Simulation summary

## MgTlI3 (P21/m)
rVV10 results
hole mass (harmonic mean over directions): 0.531 m_e
shear modulus (Hill average): 6.88 GPa
Young's modulus (Hill average): 18.43 GPa
highest zone-centre vibration of the computed cell: 216.2 cm⁻¹
Poisson's ratio (Hill average): 0.340
longitudinal speed of sound in a polycrystal: 2.291 km/s

## Pb3Zr2SnO9 (P3m1)
DFT (LDA) results
hole mass (harmonic mean over directions): 0.959 m_e

## ErAlO3 (R-3c)
DFT-PBEsol results
remark: doubtful
hole mass (harmonic mean over directions): 4.294 m_e

## Cd6SeTe5 (P-4m2)
DFT-r2SCAN results
hole mass (harmonic mean over directions): 0.227 m_e

## InScO3 (R32)
DFT-PBEsol results
hole mass (harmonic mean over directions): 1.396 m_e
shear modulus (Hill average): 69.91 GPa
Young's modulus (Hill average): 185.3 GPa
elastic constant C11: 294.6 GPa
elastic constant C12: 154.3 GPa

## BaSnN2 (I-42d)
mBJ results
hole mass (harmonic mean over directions): 1.473 m_e

## KRbH2I4 (I422)
DFT (LDA) results
hole mass (harmonic mean over directions): 0.669 m_e
shear modulus (Hill average): 6.43 GPa
Young's modulus (Hill average): 16.83 GPa
highest zone-centre vibration of the computed cell: 992.7 cm⁻¹
energy of mixing from RbHI2 and KHI2 in the I4/mcm structure: 2.687 meV/atom
Poisson's ratio (Hill average): 0.309

## KAsS2 (P-3m1)
DFT-PBEsol results
hole mass (harmonic mean over directions): 0.880 m_e
shear modulus (Hill average): 29.15 GPa
Young's modulus (Hill average): 73.16 GPa
elastic constant C11: 90.73 GPa
elastic constant C12: 29.82 GPa